Calculated properties

Compound; System; Theory; Remark; Isotropic part of the ¹¹⁵In hyperfine tensor [MHz]; ¹¹⁵In A-tensor principal value (smallest by absolute value) [MHz]; Intermediate-magnitude principal value of the ¹¹⁵In hyperfine tensor [MHz]; ¹¹⁵In hyperfine interaction along the principal axis of strongest coupling [MHz]
amorphous InGaZnO4; "In atom (neighbours O at 2.05, 2.14, 2.15 and 2.44 Å; H at 1.81 Å; nearest metal Zn at 3.11 Å; 1.81 Å from the defect) at an O vacancy holding one H (charge 0; as H on metal; the missing O was bonded to 2 In and 1 Zn; nearest metals In at 1.9 Å, In at 2.2 Å, Zn at 2.4 Å, Ga at 3.4 Å and Ga at 3.6 Å)"; DFT (r2SCAN); "not checked against measurements; a learned potential made the glass; it may ionize in a larger cell; this method's Ga and In couplings were 30 to 70% too small in two measured radicals; the isotropic part lacks core polarization; this form is never the stable one in HSE06"; 1332; 1296; 1297; 1403